{"compound": "Nb₄N₃ (niobium nitride)", "space_group": "I4/mmm", "system": "Ir_Nb center, most stable of the symmetry-inequivalent sites", "method": "r2SCAN", "net Bader charge of iridium [e]": 0.13, "local magnetic moment on Ir [μ_B]": 0, "defect relaxation volume [Å^3]": -2.1, "shortest Ir-N interatomic distance [Å]": 2.09}
{"compound": "Ir_i in amorphous SrTiO₃", "system": "charge state q = +3, lowest-energy site per supercell, averaged over supercells", "method": "r2SCAN", "remark": "a learned potential made the glass", "QB(Ir) [e]": 1.26, "net spin moment [μ_B]": 1}
{"compound": "single Ir interstitial in amorphous sp² BN", "system": "charge state q = +1, lowest-energy site per supercell, averaged over supercells", "method": "r2SCAN", "remark": "the glass is a bond-switching model; the guest binds to a flaw of the glass in some cells", "QB(Ir) [e]": 0.34, "net spin moment [μ_B]": 0.0}
{"compound": "Ir(111) slab with a p(2×2) array of O adatoms in threefold fcc positions (¼ monolayer)", "system": "surface Ir atom (bonded to H and 9 Ir; 1.2 Å below the adsorbate-free surface's top heavy atom) beside reacted SiH3(NEt2) (split into C4H11NSi (on Ir and O), OH (with O from the slab, with no bond to the surface) and H (on Ir)), coverage = 0.98/nm2", "method": "r²SCAN on r²SCAN+rVV10 geometries", "remark": "other products may be lower", "initial-state Bader charge of Ir (no core hole) [e]": -0.03, "Q_Bader of Ir (final state, incl. core-hole charge) [e]": -0.21}
{"compound": "NiSi₂ (nickel silicide)", "space_group": "Fm3̄m", "system": "Ir_Si center", "method": "r2SCAN", "net Bader charge of iridium [e]": -1.07, "local magnetic moment on Ir [μ_B]": 0, "defect relaxation volume [Å^3]": -2.8, "shortest Ir-Si interatomic distance [Å]": 2.52, "shortest Ir-Ni interatomic distance [Å]": 2.59}
{"compound": "NiAl intermetallic", "space_group": "Pm3̄m", "system": "Ir_Al center", "method": "r2SCAN", "net Bader charge of iridium [e]": -1.60, "local magnetic moment on Ir [μ_B]": 0, "defect relaxation volume [Å^3]": 1.9, "shortest Ir-Ni interatomic distance [Å]": 2.59, "shortest Ir-Al interatomic distance [Å]": 2.77}
{"compound": "extra Ir atom in phosphosilicate glass with one P to eight Si", "system": "charge state q = -1, lowest-energy site per supercell, averaged over supercells", "method": "r2SCAN", "remark": "the glass is a bond-switching model", "QB(Ir) [e]": -0.41, "net spin moment [μ_B]": 0.0}
{"compound": "Os", "space_group": "P6₃/mmc", "system": "iridium diffusion by exchange with a vacancy, substituting for Os, as a complex with a vacant Os site", "method": "r2SCAN", "Q_Bader(Ir), lowest-energy state [e]": -0.34, "Ir magnetic moment in the lowest-energy configuration [μ_B]": 0, "relaxation volume in the lowest-energy state [Å^3]": -4.0, "d_min(Ir-Os) in the lowest-energy configuration [Å]": 2.67}